Simulation summary

LDA predicts that a monoclinic Cd<sub>3</sub>S<sub>2</sub>Se<sub>2</sub>Zn(010) slab [Cm] (4.2 Å thick layer) has an IP of 6.07 eV.
GGA-PBE gives H substituting for O in CuO [P42/mmc] (1 in 16) a density of states N(E) averaged over approximately E<sub>F</sub> ± 0.4 eV of 0.533 states/eV per atom.